Compound, Space group, System, Method, Remark, Result
PbHgSSe, "P3m1, No. 156", -, DFT-HSE06, -, calculated band-gap energy 1.16 eV
TiS2, -, sheet, DFT (LDA), doubtful, work function Φ 5.91 eV